Computed values

| Formula | Space group | Case | Theory | Result |
|---|---|---|---|---|
| Rh | - | (111) surface slab, around 9 angstroms thick, outermost rhodium swapped out for platinum | PBE | mean distance to the nearest neighbour 2.674 Å; height between the outermost atoms 6.754 Å; distance from a replaced site to the nearest atom of the rest of the film 2.792 Å |
| VPtNi intermetallic | Imm2, orthorhombic | (0 1 0) face, 7.3 Å thick film | PBE | mean distance to the nearest neighbour 2.509 Å; distance between the film's outermost nuclei 5.522 Å; shortest distance between two atoms 2.479 Å |
| TaWMo | I4mm | (100) surface, 9.5 Å film | PBEsol | mean distance to the nearest neighbour 2.649 Å; distance between the film's outermost nuclei 7.991 Å; shortest distance between two atoms 2.523 Å |
| MoCu₂Al intermetallic | P4/mmm, tetragonal | (1 1 0) face, 3.9 Å thick film | PBE | mean distance to the nearest neighbour 2.478 Å; distance between the film's outermost nuclei 2.541 Å; shortest distance between two atoms 2.474 Å |
| CaSnO3 | R-3 | (0001) surface, 10.2 Å film | PBEsol | mean distance to the nearest neighbour 2.102 Å; distance between the film's outermost nuclei 8.605 Å; shortest distance between two atoms 2.046 Å |
| ScInN2 | R-3m | (10-10) surface, 4.7 Å film | PBEsol | mean distance to the nearest neighbour 2.095 Å; distance between the film's outermost nuclei 4.988 Å; shortest distance between two atoms 1.976 Å |
| zirconium oxide ZrO₂ | - | (010) surface slab, around 8 angstroms thick, outermost zirconium swapped out for tin | PBE | mean distance to the nearest neighbour 2.026 Å; height between the outermost atoms 6.986 Å; distance from a replaced site to the nearest atom of the rest of the film 1.932 Å |
| silver sulfide Ag₂S | Cmcm, orthorhombic | (1 0 0) face, 9.3 Å thick film | PBEsol | mean distance to the nearest neighbour 2.415 Å; distance between the film's outermost nuclei 7.975 Å; shortest distance between two atoms 2.350 Å |
| wurtzite AlAs | P6₃mc, hexagonal | (101̄0) face, 17.4 Å thick film | PBEsol | mean distance to the nearest neighbour 2.437 Å; distance between the film's outermost nuclei 15.56 Å; shortest distance between two atoms 2.360 Å |
| cobalt gold silicide CoAuSi₂ | Pmn2₁, orthorhombic | (0 1 0) face, 11.0 Å thick film | PBE | mean distance to the nearest neighbour 2.341 Å; distance between the film's outermost nuclei 9.518 Å; shortest distance between two atoms 2.230 Å |
| Ti3NbN4 | P4/mmm | (110) surface, 8.6 Å film | PBE | mean distance to the nearest neighbour 2.073 Å; distance between the film's outermost nuclei 6.939 Å; shortest distance between two atoms 1.979 Å |
| chromium titanium zirconium nitride CrTi₃ZrN₅ | I4mm, tetragonal | (1 1 0) face, 6.4 Å thick film | PBEsol | mean distance to the nearest neighbour 2.038 Å; distance between the film's outermost nuclei 4.611 Å; shortest distance between two atoms 1.958 Å |